DFT results

Task: estimate the rev-vdW-DF2//r2SCAN+rVV10 result for Ti(OEt)4 adsorbed on α-cristobalite SiO2(101) with 4.9 single silanols per nm² (intact molecule, surface coverage 0.61 nm^-2) (remark: the same calculation in r2SCAN+rVV10 missed its lab check; counts from the monomer, though the vapour can be largely dimers).
Answer: electronic adsorption energy ΔE$_{ads}$, exothermic negative -1.23 eV

Task: estimate the rev-vdW-DF2//r2SCAN+rVV10 result for Al(iPr)3 adsorbed on hydroxylated α-Al2O3(0001), with 15.3 bridging OH per nm² (intact molecule, surface coverage 0.73 nm^-2) (remark: not checked against measurements).
Answer: electronic adsorption energy ΔE$_{ads}$, exothermic negative -1.38 eV

Task: estimate the vdW-DF2 result for SiCl$_4$ adsorbed on the clean TiC(100) surface (intact molecule, surface coverage 0.82 nm^-2) (remark: the same calculation in r2SCAN+rVV10 missed its lab check).
Answer: electronic adsorption energy ΔE$_{ads}$, exothermic negative -0.91 eV

Task: estimate the RPBE result for CO adsorbed on Ru(0001)-(2×2)-O with 0.25 ML O in hcp hollows (intact molecule, surface coverage 0.99 nm^-2) (remark: not checked against measurements).
Answer: electronic adsorption energy ΔE$_{ads}$, exothermic negative -1.58 eV

Task: estimate the optB88-vdW//rev-vdW-DF2 result for MoO2Cl2 adsorbed on Mo(110) (remark: the same calculation in rev-vdW-DF2 missed its lab check).
Answer: adsorbate binding energy (negative = attractive) -4.94 eV and energy of formation from Mo(s), HCl(g), H$_2$O(g) and H$_2$(g) -5.78 eV

Task: estimate the RPBE-D3//r2SCAN+rVV10 result for hydroxylated β-Ga$_2$O$_3$(010) (5.8 terminal + 5.8 bridging OH per nm²) with adsorbed HF (intact molecule, surface coverage 0.73 nm^-2) (remark: not checked against measurements; at best metastable, as a reacted form is lower in r2SCAN+rVV10).
Answer: electronic adsorption energy ΔE$_{ads}$, exothermic negative -0.69 eV

Task: estimate the ωB97M-V//r2SCAN+rVV10 result for WCl$_5$ on H-terminated Si(111), all top-layer Si dangling bonds capped by H (intact molecule, surface coverage 0.87 nm^-2) (remark: not checked against measurements).
Answer: electronic adsorption energy ΔE$_{ads}$, exothermic negative -0.45 eV

Q: What does r2SCAN+rVV10//rev-vdW-DF2 give for Al(CH$_3$)Cl$_2$ adsorbed on the (110) facet of Al$_3$Ti with Al as the terminating layer (remark: the same calculation in rev-vdW-DF2 missed its lab check)?
A: The adsorbate binding energy (negative = attractive) is -1.87 eV and the energy of formation from Al(s), CH$_4$(g), HCl(g) and H$_2$(g) is -3.42 eV.